DFT results

According to r2SCAN, HfNi6Ga6 (Immm) has an electrons per atom (filled shells, Ga 4p) of 2.3 and a band centre from the Fermi level (filled shells, Ga 4p) of -4.10 eV.
At the r2SCAN level, RhPd5Al6 (Cmmm) shows an electrons per atom (filled shells, Rh 4d) of 8.6, a band centre from the Fermi level (filled shells, Rh 4d) of -3.08 eV, an electrons per atom (filled shells, Pd 4d) of 9.4, a band centre from the Fermi level (filled shells, Pd 4d) of -4.17 eV, an electrons per atom (filled shells, Al 3p) of 2.1 and a band centre from the Fermi level (filled shells, Al 3p) of -4.41 eV.
At the r²SCAN+rVV10 level, Bi<sub>2</sub>CuTiS<sub>5</sub> (No. 36) shows an electrons per atom (filled shells, Bi 6s) of 1.9, a band centre from the Fermi level (filled shells, Bi 6s) of -11.35 eV, an electrons per atom (filled shells, Bi 6p) of 2.3, an electrons per atom (filled shells, Cu 3d) of 9.6, a band centre from the Fermi level (filled shells, Cu 3d) of -3.11 eV and an electrons per atom (filled shells, Ti 3d) of 2.7.
At the r2SCAN level, Zr<sub>3</sub>NiAl<sub>3</sub>Ge<sub>2</sub> (No. 189) shows an electrons per atom (filled shells, Zr 4d) of 3.2, a band centre from the Fermi level (filled shells, Zr 4d) of -2.39 eV, an electrons per atom (filled shells, Ni 3d) of 8.9, a band centre from the Fermi level (filled shells, Ni 3d) of -2.49 eV, an electrons per atom (filled shells, Al 3p) of 2.2 and a band centre from the Fermi level (filled shells, Al 3p) of -3.84 eV.
At the r²SCAN+rVV10 level, LaIBrF (No. 160) shows an electrons per atom (filled shells, La 5d) of 1.3, a band centre from the valence band top (filled shells, La 5d) of -3.05 eV, an electrons per atom (filled shells, La 4f) of 0.2, a band centre from the valence band top (filled shells, La 4f) of -2.40 eV, an electrons per atom (filled shells, I 5p) of 5.2 and a band centre from the valence band top (filled shells, I 5p) of -1.06 eV.
At the r2SCAN level, LaNiIr (No. 12) shows an electrons per atom (filled shells, Ir 5d) of 8.0 and a band centre from the Fermi level (filled shells, Ir 5d) of -2.65 eV.
At the r2SCAN level, Cs<sub>3</sub>Sb<sub>2</sub>(NO<sub>3</sub>)<sub>3</sub>F<sub>6</sub> (No. 15) shows an electrons per atom (filled shells, Cs 5p) of 6.0, a band centre from the valence band top (filled shells, Cs 5p) of -5.94 eV, an electrons per atom (filled shells, Sb 5s) of 1.6, a band centre from the valence band top (filled shells, Sb 5s) of -5.28 eV, an electrons per atom (filled shells, Sb 5p) of 1.2 and a band centre from the valence band top (filled shells, Sb 5p) of -3.79 eV.
At the r2SCAN level, CuSc5Se8 (F-43m) shows an electrons per atom (filled shells, Cu 3d) of 9.8, a band centre from the valence band top (filled shells, Cu 3d) of -1.07 eV, an electrons per atom (filled shells, Sc 3d) of 1.6, an electrons per atom (filled shells, Se 4p) of 4.8 and a band centre from the valence band top (filled shells, Se 4p) of -2.57 eV.